DFT results

β-trisilicon tetranitride (P63/m), P–O defect pair (P_{Si}–O_{N}), charge +1, spin 1/2, on the N site with 3 Si at a mean 1.73 Å, about Cs symmetry, nucleus: N with 1 P at 1.66 Å and 2 Si at 1.78 to 1.79 Å, 1.66 Å from the atom with the most spin, mean of 2 alike
functional: PBEsol on HSE06 geometries
remark: this charge is never the stable one
isotropic part of the nitrogen-14 hyperfine tensor: 16.6 MHz
¹⁴N anisotropic hyperfine constant b (A∥ = a + 2b): 5.19 MHz
e²Qq/h (¹⁴N): -2.51 MHz
net unpaired spin inside the atomic Voronoi polyhedron: 0.098 electrons